Simulation summary

Compound	Space group	Case	Theory	Remark	Heat of formation [eV/atom]
Y₄AsP₂Sb	Imma	ordered Imma structure with 62% unlike-atom pairs	PBEsol	-	-1.46
Sn₂MoWY₂C	Cm	-	PBEsol	-	-0.39
Al₈Ga₄PtAgLa₂	I4/mmm	-	r2SCAN	-	-0.59
Sn₃Si₃C₄Ge₂	P3m1	-	LDA	doubtful: it includes the strain energy of another functional's geometry	0.49
CuPdPtFe	F4̄3m	-	r2SCAN	-	-0.23
HgAg₂GeSe₂Te₂	P1	ordered P1 structure with 50% unlike-atom pairs	r2SCAN	doubtful: it includes the strain energy of another functional's geometry	-0.11
CuLuBaS₂Se	Cmcm	-	PET-OMat-S (machine-learned potential)	-	-1.63
AlGa₃AsSb₃	R3m	-	OFR2	doubtful: it includes the strain energy of another functional's geometry	-0.22
AlIrZrMg	F4̄3m	-	HSE06	-	-0.81
In₃FeY₉Dy	P6₃/mmc	-	PBE	-	-0.28
Nb₂Ge	I4/mcm	-	r²SCAN+SOC	doubtful: it includes the strain energy of another functional's geometry	-0.43
AuInSn	R3m	-	r2SCAN	-	-0.03
Zr₄HfInN₄	Cm	-	BEEF-vdW	doubtful: it includes the strain energy of another functional's geometry	-0.80
In₂Tl₂SbTe₃	Imm2	-	r2SCAN	doubtful: it includes the strain energy of another functional's geometry	-0.24
NiCr₅S₈	P2/m	-	PET-OMat-S (machine-learned potential)	-	-0.64
In₃AuZr₂	R3̄m	-	HSE06	-	-0.30